According to transition-state theory on ωB97M-V//r²SCAN+rVV10, the reaction Si-H* + BuSH → Si-SBu* + H2 (BuSH = butanethiol) on (101) surface of α-cristobalite SiO<sub>2</sub> with 4.9 Si–H bonds per nm² (1.63 nm² cell, gas at 10 Pa) (remark: r2SCAN+rVV10 missed its lab check on sticking probabilities) has a log10 of the net rate per site in s⁻¹, ignoring competing reactions (150 °C) of -22.0, a log10 of the net rate per site in s⁻¹, ignoring competing reactions (250 °C) of -18.0, a log10 of the net rate per site in s⁻¹, ignoring competing reactions (350 °C) of -15.2 and a log10 of the net rate per site in s⁻¹, ignoring competing reactions (450 °C) of -13.2.

According to HSE06 (relaxed in HSE06) + transition-state theory with r²SCAN prefactors, a-InGaZnO<sub>4</sub> with interstitial H (168-atom sample no. 2) (remark: a learned potential made the glass; the activation energy is too high, to judge by measurements) has a log10 of the defect's diffusivity in cm²/s (charge +1, at 100 °C) of -16.7, a log10 of the defect's diffusivity in cm²/s (charge +1, at 200 °C) of -13.5, a log10 of the defect's diffusivity in cm²/s (charge +1, at 300 °C) of -11.5 and a log10 of the defect's diffusivity in cm²/s (charge +1, at 400 °C) of -10.1.